Computed values

When the (110) surface plane of Pd5Ni (P4/mmm, no. 123) (3.8 Å thin film) is calculated with hybrid DFT (HSE06), the maximum site-projected spin moment is 1.543 μ_B.

When Te substituting for P in V5P3 (P63/mcm) (1 in 12) is calculated with r²SCAN-L, the average DOS within approximately ±0.4 eV of the Fermi level is 0.915 states/eV per atom.

When O substituting for N (next to 4 Hf and 2 Zr) in Hf2ZrTiN4 (P4/mmm) (1 in 16) is calculated with r²SCAN+rVV10, the average DOS within approximately ±0.4 eV of the Fermi level is 0.375 states/eV per atom.

When the (110) surface plane of BaSiF6 (barium hexafluorosilicate) (Fm-3m, no. 225) (15.1 Å thin film) is calculated with HSE12+SOC, the ionisation energy is 9.38 eV.

We ran mTASK on a nanosheet of NdBr3 (neodymium bromide) (Cmcm, no. 63) (1-layer-thick film) (remark: doubtful) and found that its CBM effective mass is 3.33 mₑ.

When Se-site P (site 4 of 4) in InGa2TeSe2 (P1, no. 1) (1 of 12 replaced) is calculated with r²SCAN+D3(BJ)-ATM, the substitution energy is 1.41 eV.

When Be6NiZn (R-3m, no. 166) is calculated with DFT (PBEsol), the V/N is 8.8 Å³/atom.

When Al substituting for Cd (site 1 of 3) in Cd3HgZn2S6 (P3m1) (1 in 12) is calculated with hybrid DFT (HSE06), the calculated widest gap in the density of states around EF is 1.451 eV and the calculated HOMO-LUMO gap is 0.000 eV.

We ran DFT (r2SCAN) on Pt-site Hf in Pt2B (P6_3/mmc, no. 194) (2.78% Hf substitution) and found that its cell parameter a is 2.952 Å, its c is 10.28 Å, its mean distance between the dopant and its 3 nearest neighbours is 2.593 Å and its atomic volume change ΔΩ/Ω0 is 1.192 %.

We ran hybrid DFT (HSE06) on the (010) surface of Ca2AuGe2 (C2/m) (4.4 Å film) (remark: doubtful: it includes the strain energy of another functional's geometry) and found that its surface energy σ is 0.98 J m⁻².

We ran r²SCAN+rVV10 on Fe-site Co in Ta2VFe (P4/mmm, no. 123) (1 of 8 replaced) (remark: doubtful) and found that its average DOS within approximately ±0.4 eV of the Fermi level is 0.756 states/eV per atom, its DOS spin polarization near EF is -17.41 %, its M_tot per cell is 0.286 μ_B and its maximum site-projected spin moment is 1.395 μ_B.

We ran PET-MAD-S 1.6+D3(BJ) (machine-learned potential) on Cu2Ga6As3PTe4 (Fmm2, no. 42) and found that its B0 is 60 GPa.